Simulation summary

Within DFT (PBEsol), the (001) surface of Mo2BC (space group Cmcm) (9.1 Å film) is found to have a WF of 4.50 eV. Zn substituting for Ga in LaCo3Ga2 (space group P6/mmm) (1 in 12) was studied in r2SCAN+rVV10, where its near-Fermi-level density of states (DOS, window half-width ≈ 0.4 eV) equals 0.694 states/eV per atom, its spin polarization around the Fermi energy equals -39.84 %, its total spin magnetic moment of the cell equals 18.74 μB and its maximum atom-resolved spin moment equals 1.739 μB. P substituting for Se (site 1 of 2) in Pd5Se4 (space group P21/c) (1 in 16) was studied in GAM, where its near-Fermi-level density of states (DOS, window half-width ≈ 0.4 eV) equals 0.482 states/eV per atom. SnWMoSe5S (space group Cm) was studied in DFT-LDA (remark: doubtful: it includes the strain energy of another functional's geometry), where its energy of mixing ΔE_mix (reference states: SnWMoS6 and SnWMoSe6, both in space group Cm) equals -7.953 meV atom⁻¹. The (11-20) surface of strontium digermanide (space group R-3m) (thickness t = 8.2 Å) was studied in DFT-LDA (remark: doubtful: it includes the strain energy of another functional's geometry), where its E_surf equals 0.83 J/m^2. Within HSE12s, a (110)-oriented film of V2Mo (about 11 Å thick, with germanium in place of the outermost vanadium) is found to have a near-Fermi-level density of states (DOS, window half-width ≈ 0.2 eV) of 0.487 states/eV per atom. Within r2SCAN+D3(BJ)-ATM, a neutral Hf monovacancy (VHf) (next to 3 C) in Hf8Al2C3N3 (space group P-3m1) (48-atom supercell, referenced to the pure elements) is found to have a formation energy of 5.70 eV. Within r2SCAN meta-GGA, CsKNiC4N4 (space group C2/c) is found to have a cell parameter a of 10.10 Å, a cell parameter along the b axis of 13.86 Å and a c lattice constant of 7.393 Å. The (001) surface of VMo2 (space group Cmcm) (thickness t = 13.0 Å) was studied in r2SCAN+SOC, where its WF equals 4.56 eV. Within r2SCAN meta-GGA, In at the Mg position (InMg) in MgZrRh (space group P4/nmm) (on 1 of 18 sublattice sites) is found to have a ΔE_sub of -0.22 eV. A two-dimensional (2D) nanosheet of germanium phosphide (space group R3m) (1 ML) was studied in BEEF-vdW, where its EA equals 4.54 eV. A neutral As monovacancy (VAs) in B6N3P2As (space group P3m1) (48-atom supercell, referenced to the pure elements) was studied in DFT (PBEsol), where its formation energy equals 1.59 eV. A neutral Te-on-Ti antisite in Ti3VTe8 (space group R-3m) (24-atom cell) was studied in PBEsol+DMFT, where its largest persistent d-electron local moment in the paramagnet equals 1.879 μB and its instantaneous d-shell moment (maximum over sites) equals 2.483 μB. Ti5Pd3 (space group P4/mmm) was studied in DFT (PBEsol), where its min. optical phonon freq. at Γ (imag. as negative) equals 67.67 cm⁻¹. The (010) surface of In5AsSb4 (space group Cm) (9.1 Å film) was studied in DFT-LDA (remark: doubtful: it includes the strain energy of another functional's geometry), where its E_surf equals 0.54 J/m^2. Within HSE06 hybrid DFT, the (001) surface of thallium periodate (space group I4_1/a) (thickness t = 12.6 Å) is found to have an average nearest-neighbor distance ⟨dNN⟩ of 1.959 Å, a vertical distance between the film's topmost and bottommost nuclei of 11.59 Å and a minimum interatomic distance of 1.761 Å. The (11-20) surface of TiTaNb2C3 (space group R3m) (thickness t = 7.8 Å) was studied in HSE03, where its near-Fermi-level density of states (DOS, window half-width ≈ 0.2 eV) equals 0.438 states/eV per atom. Within DFT (PBEsol), AlZrTe (space group P4/nmm) is found to have a near-Fermi-level density of states (DOS, window half-width ≈ 0.4 eV) of 0.681 states/eV per atom. Ta at the Hf position (TaHf) in HfPd4Al3 (space group R-3m) (on 1 of 4 sublattice sites) was studied in BEEF-vdW, where its near-Fermi-level density of states (DOS, window half-width ≈ 0.4 eV) equals 0.486 states/eV per atom. TiNb5Mo6 (space group Immm) was studied in DFT (PBEsol), where its enthalpy of formation equals -0.12 eV/atom. Nb2MnIn (space group P4/mmm) was studied in DFT (PBEsol), where its near-Fermi-level density of states (DOS, window half-width ≈ 0.4 eV) equals 0.742 states/eV per atom. Within HSE06 hybrid DFT, La3Au2 (space group Fmmm) is found to have a B0 of 37 GPa. Within HSE06 hybrid DFT, Al at the Ge position (AlGe) in monoclinic cobalt metagermanate (on 1 of 8 sublattice sites) (remark: doubtful: it includes the strain energy of another functional's geometry) is found to have a ΔE_sub of -2.09 eV. Zr4HF3 (space group I-42m) was studied in r2SCAN meta-GGA, where its volume per atom equals 15.4 Å³/atom.